TiNb3C2N2 (P4/mmm) by PBEsol → B0 318 GPa
monoclinic Sr5AsP7 (Cm) by r2SCAN → enthalpy of formation -1.1 eV/atom
cubic ruthenium rhodium phosphide (RuRhP) (F-43m) by PBEsol → single-crystal elastic constant C44 42.73 GPa, Hill-averaged Poisson ratio 0.364, vL (polycrystal) 6.240 km/s, polycrystalline shear wave velocity 2.888 km/s, Debye temperature (elastic) 404.1 K
Cs2LaBiSe4 (P2/m) by HSE06 → computed min. direct gap 2.456 eV
orthorhombic indium gallium aluminum arsenide (In3Ga2AlAs6) (Pmm2) by PET-OMat-S (machine-learned potential) → enthalpy of formation -0.3 eV/atom
MgHg2ZnS4 (R3m) by HISS → B0 67 GPa
tetragonal Sr2Au2GeSi (P4mm) by PET-OMat-S (machine-learned potential) → single-crystal elastic constant C44 24.44 GPa, Hill-averaged Poisson ratio 0.289, vL (polycrystal) 3.102 km/s, polycrystalline shear wave velocity 1.690 km/s, Debye temperature (elastic) 191.7 K
orthorhombic rubidium gold iodide (Rb3AuI4) (Cmmm) by TASK → computed band gap 3.9 eV